Computed values

PBEsol predicts that a (110)-oriented film of Mn1 Ta1 (~13 Å thick, outermost Mn replaced by Ru) has a work function of 4.88 eV.
PBEsol+DMFT gives the (010) surface of Rb2PdPtO4 [Amm2] (4.9 Å film) a largest lasting moment of a d shell in the paramagnet of 0.059 μB, a largest instantaneous moment of a d shell of 0.905 μB and a mass enhancement of the quasiparticles of 1.008.
HSE06 gives the (001) surface of TaNb2O6 [P42/mnm] (17.5 Å film) a work function of 3.08 eV.
HSE06 predicts that Cu1 Hf1 Sc1 [P4/nmm] (remark: doubtful: it includes the strain energy of another functional's geometry) has an energy of formation of -0.12 eV per atom.
r2SCAN-L gives iodine at the tellurium position (I<sub>Te</sub>) (site 2 of 2) in Nb2 Te1 [C2/m] (substitution level 1/12) (remark: doubtful: it includes the strain energy of another functional's geometry) a substitution energy of 1.04 eV.
PBEsol gives S substituting for P (8-fold site) in Zr3Pd4P4 [Immm] (1 in 12) a density of states within about 0.4 eV of the Fermi level of 0.399 states/eV per atom.
PBEsol gives NaCuF3 [Pnma] (remark: doubtful: it relaxed to a cell whose proportions differ from the given one's by over 8%) a lowest optical phonon at the zone centre (negative if imaginary) of 77.21 cm⁻¹.
CHGNet 0.3.0 (machine-learned potential) predicts that the (010) surface of UAs2 [Pnma] (5.7 Å film) has a surface energy of 0.89 J/m².
r2SCAN gives the Ca1 Ge2 La1 Ni4(11-20) surface [P-6m2] (d<sub>slab</sub> = 6.1 Å) a mean distance to the nearest neighbour of 2.454 Å, a distance between the film's outermost nuclei of 4.787 Å and a shortest distance between two atoms of 2.327 Å.
HISS predicts that a neutral gallium-site vacancy (V<sub>Ga</sub>) in Cu2 Ga1 Ru1 Sc4 [R-3m] (supercell size: 32 atoms) has a density of states within about 0.4 eV of the Fermi level of 0.463 states/eV per atom.
TM predicts that As substituting for P in BaIr8P4 [P-1] (1 in 8) has a density of states within about 0.4 eV of the Fermi level of 0.426 states/eV per atom.
PET-MAD-S 1.6 (machine-learned potential) gives scandium at the titanium position (Sc<sub>Ti</sub>) in Al2 Ru1 Ti1 [F-43m] (substitution level 1/16) a substitution energy of 0.25 eV.
r2SCAN gives nickel at the zinc position (Ni<sub>Zn</sub>) (site 1 of 3) in In1 Pt3 Sr2 Zn4 [C222] (substitution level 1/12) a lattice constant a of 5.920 Å, a lattice constant b of 5.966 Å, a lattice constant c of 11.37 Å, a mean distance from the doped site to its 4 nearest neighbours of 2.548 Å and a change in volume per atom of -0.875 %.
LDA predicts that the C2 Sc1 Se2 Y3(11-20) surface [P3m1] (d<sub>slab</sub> = 7.3 Å) (remark: doubtful: it includes the strain energy of another functional's geometry) has a surface energy of 1.49 J/m².
LDA predicts that cadmium at the gold position (Cd<sub>Au</sub>) in Au1 P1 Sr1 [P6<sub>3</sub>/mmc] (substitution level 1/8) (remark: doubtful: it includes the strain energy of another functional's geometry) has a substitution energy of 1.15 eV.
r2SCAN gives the Ge1 Rh1 Sc2 Si1(010) surface [C2/m] (d<sub>slab</sub> = 8.0 Å) a work function of 4.12 eV.
HSE06 gives mercury at the copper position (Hg<sub>Cu</sub>) in stannite-type Cu<sub>2</sub>CdSnTe<sub>4</sub> (substitution level 1/8) a calculated widest gap near the Fermi level of 0.531 eV and a calculated gap between filled and empty levels of 0.000 eV.
PBEsol+SOC gives Ag1 Ce1 Si2 [Cmcm] a density of states within about 0.2 eV of the Fermi level of 1.604 states/eV per atom, a largest spin moment on one atom of 0.224 μB and a largest orbital moment on one atom, in size of 0.223 μB.
GAM gives As2 Cr1 La1 [R-3m] a density of states within about 0.2 eV of the Fermi level of 0.158 states/eV per atom, a mean Fermi velocity of 4.439 10⁵ m/s, a spin polarisation near the Fermi level of -2.82 % and a largest spin moment on one atom of 3.354 μB.
PBEsol+DMFT gives Cu2 Ir2 O5 S1 [Cm] a calculated band gap of 0.00 eV.
HISS gives neutral copper on the silicon site (Cu<sub>Si</sub>) (site 1 of 4) in Cu1 La2 Ni1 Si4 [Amm2] (supercell size: 32 atoms) a density of states within about 0.4 eV of the Fermi level of 0.263 states/eV per atom.
r2SCAN+SOC gives Te substituting for I (5-fold site) in Ba4PoI4 [C2/m] (1 in 12) (remark: doubtful: it includes the strain energy of another functional's geometry) a substitution energy of -0.73 eV.
r2SCAN predicts that a neutral S vacancy (site 4 of 4) in CdS [R3m] (32-atom cell, Cd-rich) has a defect formation energy of 1.44 eV.
PBEsol predicts that aluminum at the manganese position (Al<sub>Mn</sub>) in orthorhombic Ca<sub>3</sub>Mn<sub>2</sub>O<sub>7</sub> [Cmc2<sub>1</sub>] (x_Al = 25%) (remark: not the ground state) has a net spin moment of the cell of 8 μB and a largest spin moment on one atom of 2.345 μB.